Q: What does r2SCAN+rVV10 give for SnAs₂Te₃I₂ in R3̄m?
A: The density ρ is 5.81 g/cm3, the formation energy ΔEcp relative to the most competing phases is 41 meV atom⁻¹ and the cohesive energy (E_coh) is 2.66 eV/atom.

Task: estimate the DFT (PBEsol) result for Bi₂ZnPdO₆ in P2₁/c.
Answer: density ρ 9.28 g/cm3

Task: estimate the r2SCAN meta-GGA result for Na₂NiP in Cmcm.
Answer: density ρ 2.98 g/cm3, cohesive energy (E_coh) 2.93 eV/atom and electronic density of states at the Fermi level N(EF) 0.34 per eV per atom

Task: estimate the r2SCAN meta-GGA result for LuAgPb in P63mc.
Answer: density ρ 11.35 g/cm3, formation energy ΔEcp relative to the most competing phases -38 meV atom⁻¹, cohesive energy (E_coh) 3.72 eV/atom and electronic density of states at the Fermi level N(EF) 0.14 per eV per atom

Task: estimate the r2SCAN meta-GGA result for LiMgIn in I4mm.
Answer: density ρ 3.94 g/cm3, formation energy ΔEcp relative to the most competing phases 35 meV atom⁻¹, cohesive energy (E_coh) 2.13 eV/atom and electronic density of states at the Fermi level N(EF) 0.26 per eV per atom

Q: What does r2SCAN meta-GGA give for Na₃LiPd₂H₉ in P3̄m1?
A: The density ρ is 3.50 g/cm3, the cohesive energy (E_coh) is 2.51 eV/atom and the electronic density of states at the Fermi level N(EF) is 0.182 per eV per atom.

Task: estimate the r2SCAN+rVV10 result for LiAgZnS₂ in P2/m.
Answer: density ρ 4.67 g/cm3, formation energy ΔEcp relative to the most competing phases 97 meV atom⁻¹ and cohesive energy (E_coh) 3.30 eV/atom

Task: estimate the r2SCAN meta-GGA result for Y₂PSe in I4₁/amd.
Answer: density ρ 5.11 g/cm3, formation energy ΔEcp relative to the most competing phases 18 meV atom⁻¹, cohesive energy (E_coh) 5.57 eV/atom and electronic density of states at the Fermi level N(EF) 0.32 per eV per atom

Experiment gives CuAl2 (I4/mcm) a density of 4.34 g/cm³ (θ, tetragonal).
Task: estimate the r2SCAN+rVV10 result for θ-CuAl₂ in I4/mcm.
Answer: density ρ 4.54 g/cm3, formation energy ΔEcp relative to the most competing phases 43 meV atom⁻¹, cohesive energy (E_coh) 4.03 eV/atom and electronic density of states at the Fermi level N(EF) 0.32 per eV per atom

As measured, Zr2CS (P63/mmc) has a density of 6.2 g/cm³ (theoretical density from lattice parameters).
Q: What does r2SCAN meta-GGA give for Zr2CS in R-3m?
A: The density ρ is 6.01 g/cm3, the formation energy ΔEcp relative to the most competing phases is 69 meV atom⁻¹ and the electronic density of states at the Fermi level N(EF) is 0.32 per eV per atom.

Task: estimate the r2SCAN meta-GGA result for TaPdPt₂ in I4/mmm.
Answer: density ρ 18.26 g/cm3, formation energy ΔEcp relative to the most competing phases -34 meV atom⁻¹, cohesive energy (E_coh) 6.55 eV/atom and electronic density of states at the Fermi level N(EF) 0.35 per eV per atom

Q: What does r2SCAN meta-GGA give for NaLu₂Au₃ in P4/mmm?
A: The density ρ is 12.20 g/cm3, the formation energy ΔEcp relative to the most competing phases is 60 meV atom⁻¹, the cohesive energy (E_coh) is 4.04 eV/atom and the electronic density of states at the Fermi level N(EF) is 0.67 per eV per atom.

Q: What does r2SCAN+rVV10 give for Tl3(BH4)Br2 in Cmcm?
A: The density ρ is 6.43 g/cm3, the formation energy ΔEcp relative to the most competing phases is 14 meV atom⁻¹ and the cohesive energy (E_coh) is 2.98 eV/atom.

When H2MoO4 (phase not stated) is measured, the density is 3.112 g/cm³.
Q: What does DFT (PBEsol) give for MoO3·H2O in C2?
A: The density ρ is 3.58 g/cm3.

Experimentally, SnS2 (P-3m1) has a density of 4.5 g/cm³ (288 to 298 K) and a cohesive energy of 3.49 eV per atom (heats of formation).
Task: estimate the r2SCAN+rVV10 result for SnS2 in R-3m.
Answer: density ρ 4.34 g/cm3, formation energy ΔEcp relative to the most competing phases -84 meV atom⁻¹ and cohesive energy (E_coh) 3.73 eV/atom

Task: estimate the r2SCAN+rVV10 result for ZrNCl in R3̄m.
Answer: density ρ 4.50 g/cm3, formation energy ΔEcp relative to the most competing phases -194 meV atom⁻¹ and cohesive energy (E_coh) 6.22 eV/atom

Task: estimate the r2SCAN+rVV10 result for PbIn₂Se₄ in R3̄m.
Answer: density ρ 6.77 g/cm3, formation energy ΔEcp relative to the most competing phases 29 meV atom⁻¹ and cohesive energy (E_coh) 3.39 eV/atom

Task: estimate the r2SCAN+rVV10 result for Sr3Cd3Sb4 in I-43d.
Answer: density ρ 6.14 g/cm3, formation energy ΔEcp relative to the most competing phases 106 meV atom⁻¹ and cohesive energy (E_coh) 2.83 eV/atom

Task: estimate the r2SCAN meta-GGA result for Na2La2Sb2O in I4/mmm.
Answer: density ρ 4.62 g/cm3, cohesive energy (E_coh) 4.07 eV/atom and electronic density of states at the Fermi level N(EF) 0.171 per eV per atom

Q: What does r2SCAN+rVV10 give for Mg₃Ga₄Se₉ in P3̄m1?
A: The density ρ is 4.69 g/cm3, the formation energy ΔEcp relative to the most competing phases is 7 meV atom⁻¹ and the cohesive energy (E_coh) is 3.60 eV/atom.

Q: What does r2SCAN+rVV10 give for InGaS2 in Cm?
A: The density ρ is 4.31 g/cm3, the formation energy ΔEcp relative to the most competing phases is 62 meV atom⁻¹ and the cohesive energy (E_coh) is 3.64 eV/atom.

Measurements on GaPO4 (P3121) find a density of 3.567 g/cm³ (trigonal).
Q: What does r2SCAN meta-GGA give for α-GaPO₄?
A: The density ρ is 3.55 g/cm3, the formation energy ΔEcp relative to the most competing phases is -60 meV atom⁻¹ and the cohesive energy (E_coh) is 5.24 eV/atom.

Q: What does r2SCAN+rVV10 give for Ba₄N₂BrF in R3̄m?
A: The density ρ is 5.50 g/cm3, the formation energy ΔEcp relative to the most competing phases is 2 meV atom⁻¹ and the cohesive energy (E_coh) is 4.37 eV/atom.

Q: What does r2SCAN+rVV10 give for Pb2GeS3 in P21/m?
A: The density ρ is 5.85 g/cm3 and the cohesive energy (E_coh) is 3.76 eV/atom.

Task: estimate the r2SCAN meta-GGA result for CdTiGeO₅ in Cc.
Answer: density ρ 5.42 g/cm3 and cohesive energy (E_coh) 5.24 eV/atom

Task: estimate the r2SCAN+rVV10 result for CsCaSb in P6₃/mmc.
Answer: density ρ 3.63 g/cm3, formation energy ΔEcp relative to the most competing phases 236 meV atom⁻¹ and cohesive energy (E_coh) 2.72 eV/atom

Task: estimate the r2SCAN meta-GGA result for Ba₂OsH₆ in Fm3̄m.
Answer: density ρ 5.98 g/cm3 and cohesive energy (E_coh) 3.56 eV/atom

Task: estimate the optB86b-vdW result for TlIn₃Br₄ in Pmm2.
Answer: density ρ 5.60 g/cm3 and formation energy ΔEcp relative to the most competing phases 4 meV atom⁻¹

Task: estimate the DFT (PBE) result for InAl2AsTe3 in Pmm2.
Answer: density ρ 4.67 g/cm3, formation energy ΔEcp relative to the most competing phases 38 meV atom⁻¹ and cohesive energy (E_coh) 3.15 eV/atom

Q: What does optB86b-vdW give for Tl₂PbInCl₅ in C2?
A: The density ρ is 5.68 g/cm3.

Q: What does r2SCAN meta-GGA give for Hf₃Mo₃Ge₂As in P6̄2m?
A: The density ρ is 11.34 g/cm3, the cohesive energy (E_coh) is 5.75 eV/atom and the electronic density of states at the Fermi level N(EF) is 0.875 per eV per atom.

Q: What does r2SCAN+rVV10 give for CsAuSe₂ in P4/mbm?
A: The density ρ is 6.41 g/cm3, the formation energy ΔEcp relative to the most competing phases is -33 meV atom⁻¹ and the cohesive energy (E_coh) is 3.21 eV/atom.